NbMn₄In in F4̄3m, No. 216 by HSE06 -> average DOS within approximately ±0.2 eV of the Fermi level 0.045 states/eV per atom, spin polarization near EF 74.80 %, maximum spin magnetic moment on a single atom 4.149 μ_B